DFT results

Compound, Space group, System, Method, Remark, Result
otherwise H-covered 4H-SiC(11-20), -, "reaction N2(g) → N2* (addition to dangling bonds; one N atom bonds to each site) at two top atoms that face each other across a trough (bare Si and bare C), periodic surface cell, 1.07 nm²", r²SCAN+rVV10, not checked against measurements; one of the step's bonds has already formed, ΔE_ads before reaction (negative if bound) -0.60 eV
GaSb, F-43m, "Fe substituting for Ga at the Ga core of a 90° Shockley partial, Burgers vector 1/6⟨112⟩, line along ⟨110⟩, glide plane (111), core structure: glide set, with the double-period reconstruction, one defect per 17.3 Å of line", DFT-r2SCAN, not checked against measurements, equilibrium charge state q at the dislocation core for EF = E_VBM + Eg/2 -1 e; most stable charge state in the bulk with the Fermi level at mid-gap -1 e; bulk defect level (0/-1) above Ev 0.12 eV
nitrogen substituting for oxygen in amorphous InGaZnO4 generated with a cooling rate of 270 K/ps, -, "former O site (originally 2 × Ga at 1.87/1.92 Å, 1 × In at 2.18 Å, 1 × Zn at 2.22 Å)", HSE06 (relaxed in HSE06), "a learned potential made the glass; not checked against measurements, and a related check on crystals missed; one site in one model; may include the glass's own relaxation; includes a lasting rearrangement of the glass", (0/1+) CTL below the CBM 0.59 eV; (1-/1+) CTL above the VBM 1.60 eV; (0/1+) CTL above the VBM 1.79 eV
"fluorinated β-Ga2O3(010), with 11.6 F per nm²", -, "ligand transfer F* + B(OCH3)3 → OCH3* + BF(OCH3)2, which hands OCH3 to a top Ga atom (originally bonded to 3 F and 2 O), 1.37 nm² cell", r²SCAN+rVV10, "not checked against measurements; the surface is metastable, as it has a lower form", "adsorption energy of the reactant in the initial state, negative when bound -2.07 eV; reaction energy ΔE = E(separated products) − E(separated reactants) -0.14 eV; reaction energy with products still adsorbed, relative to the separated reactants -0.56 eV; E_des of the gaseous product 0.42 eV; energy of reaction from isolated reactants to desorbed products, with the surface in its most stable structure found -0.34 eV"
wurtzite GaN co-doped with Ca (16.7% of cation sites) and Si (16.7% of cation sites), -, "(0001) film, biaxial strain ε = 0%, one quasi-random cation arrangement in a Ga32Ca8Si8N48 cell", DFT-r2SCAN, not checked against measurements, longitudinal sound velocity v33^D 7.53 km s⁻¹
NbN, P-6m2, "vacancy-mediated migration of Pd, on the N sublattice, in a pair with one N vacancy", RPBE on r²SCAN geometries, the same calculation in r2SCAN missed its lab check; an upper bound, diffusion activation energy at constant vacancy concentration 2.27 eV
dissociation of adsorbed SiCl2I2 into adsorbed SiClI2 and Cl on the Co/Si-terminated CoSi2(110) surface, -, -, RPBE//rev-vdW-DF2, -, "forward barrier Ea,fwd, referenced to the adsorbed reactant 0.78 eV; apparent activation barrier, referenced to the gas-phase reactant 0.86 eV"
anatase TiO2(001) surface hydroxylated with 4.7 singly coordinated (terminal) OH per nm², -, "reaction O-Ti(NMe2)3* → O-Ti(NMe2)(NMeCH2)* + HNMe2 (hydrogen transfer between ligands; following O-H* + Ti(NMe2)4 → O-Ti(NMe2)3* + HNMe2; the grafted Ti is bonded to one O of the surface), periodic surface cell, 1.28 nm²", transition-state theory on r²SCAN+rVV10, not checked against measurements; the products lie above the transition state; the starting surface has a lower form, log10 k (k in s⁻¹) at 100 °C -8.2; log10 k (k in s⁻¹) at 200 °C -3.8; log10 k (k in s⁻¹) at 300 °C -1.0; log10 k (k in s⁻¹) at 400 °C 1.0
interstitial hydrogen near the 4H-SiC(11-20)/SiO2 interface, -, "4H-SiC side of interface 1, 1.5 Å deep, C_1Si_1 in the +1 state, Si_2 in the -1 state", HISS, one site in one model; the same calculation in HSE06 missed its lab check, "Et − Ev (+1/-1), 4H-SiC 2.36 eV"
antipolar orthorhombic Pbca HfO2 with an aluminum cation fraction of 12.5% and a compensating oxygen-vacancy concentration of 3.12% of O sites, -, "epitaxially strained to the (001) plane of the polar phase at +2% biaxial strain, in its own lowest-energy orientation, single Hf28Al4O62 SQS", r²SCAN+rVV10, not checked against measurements, minimum pseudocubic lattice parameter 4.864 Å; intermediate axis length of the pseudocubic unit cell 5.073 Å; long-axis lattice parameter of the pseudocubic cell 5.353 Å
amorphous gallium zinc oxide with an atomic Ga:Zn ratio of 1:5, -, "Ga atom (neighbours O at 1.82, 1.86 and 1.93 Å; nearest metal Zn at 2.57 Å; 1.89 Å from the defect) with the most spin in its sphere at an O vacancy holding one H (charge 0; as H on metal; the missing O was bonded to 1 Ga and 2 Zn; nearest metals Zn at 1.6 Å, Ga at 1.9 Å, Zn at 1.9 Å, Zn at 3.1 Å and Zn at 3.5 Å)", HSE06 on r²SCAN geometries, not checked against measurements; a learned potential made the glass; it may ionize in a larger cell; this method's Ga and In couplings were 30 to 70% too small in two measured radicals; the isotropic part lacks core polarization; this form is never the stable one in HSE06, ⁶⁹Ga isotropic HFC constant 2162 MHz; ⁶⁹Ga principal hyperfine coupling (smallest in magnitude) 2082 MHz; intermediate-magnitude ⁶⁹Ga A-tensor principal component 2085 MHz; largest-magnitude principal value of the ⁶⁹Ga hyperfine tensor 2320 MHz
Si4O5N2 on Si(001), -, "N vacancy (charge 0; spin moment 1 μB; 3.0 Å into the amorphous Si4O5N2 from the interface; nearest its centre are O at 0.2 Å, Si at 1.6 Å and Si at 1.8 Å) in a stack", PBEsol on HSE06 geometries, atoms' shifts narrowly missed their lab check; one small model of the interface; atoms move off their sites, "defect-induced N 1s BE shift in the initial-state approximation (one atom, 2.8 Å from the defect center) -0.20 eV; mean initial-state O 1s core-electron binding energy shift (ΔCEBE) induced by the defect on 2 atoms lying 2.8 Å from its centre -0.05 eV; defect-induced Si 2p BE shift in the initial-state approximation (one atom, 2.9 Å from the defect center) 0.05 eV; defect-induced O 1s BE shift in the initial-state approximation (one atom, 3.0 Å from the defect center) 0.10 eV; defect-induced Si 2p BE shift in the initial-state approximation (one atom, 3.0 Å from the defect center) 0.40 eV; defect-induced N 1s BE shift in the initial-state approximation (one atom, 3.1 Å from the defect center) 0.12 eV"
amorphous gallium zinc oxide with an atomic Ga:Zn ratio of 5:1, -, "Ga atom (bonded to 5 O; 3.91 Å from the defect) at an O vacancy (charge +2; the missing O was bonded to 3 Ga; nearest metals Ga at 1.9 Å, Ga at 2.6 Å, Ga at 2.8 Å, Ga at 3.0 Å and Ga at 3.0 Å)", DFT-r2SCAN, such values missed their lab check; a learned potential made the glass; includes a lasting rearrangement of the glass, C_Q(⁷¹Ga) -10.0 MHz; EFG asymmetry parameter η 0.89
Zn2SnO4 (P4122) with Zr on 6.25% of the Zn sites (1.5×10²¹ cm⁻³), -, "periodic array of neutral dopants, site beside 6 O, at the undoped r2SCAN lattice, site symmetry 2, no spin-orbit coupling", HSE06 on r²SCAN geometries, "this method missed its lab check; another form is close in energy, and other methods may prefer it", EF − E_VBM 4.971 eV; optical band gap widening 1.746 eV; electron optical effective mass 0.590 m_e; unscreened plasma frequency 2.69 eV
Ru, P63/mmc, "self-supporting film (orientation (11-20), thickness 0.68 nm), 5 atomic layers thick, top surface covered by an ordered chlorine overlayer at 5 atoms nm⁻²", PBEsol on rescaled r²SCAN geometries, functionals differ widely on its moments, maximum magnetic moment per atomic site 0.00 μ_B
low quartz (SiO2), -, "Hf-S pair (HfSi–SO), lowest-energy structure taken separately for each charge", DFT-r2SCAN, not checked against measurements, "relaxation volume for q = +1, EF at the VBM 25.0 Å3; V_rel (q = +1, EF = CBM) 39.9 Å3"